Q: What does r²SCAN give for Cu2P2Y (space group P-3m1, No. 164)?
A: The density is 5.49 g/cm³, the energy above competing phases is -7 meV/atom, the cohesive energy is 4.57 eV/atom and the states at Fermi level is 0.46 per eV per atom.